First-principles data

Tl2ZrTeO6 in R3 | DFT-r2SCAN | formation energy -1.81 eV per atom